DFT results

DFT (PBEsol) gives KTaO3 in Cmmm an E − E(Pm-3m) of 40.15 meV/atom.